Calculated properties

With GGA-PBEsol, we obtain for the (010) surface of AgAlS2 in Pna21 (7.9 Å film) a surface energy γ of 0.50 J/m².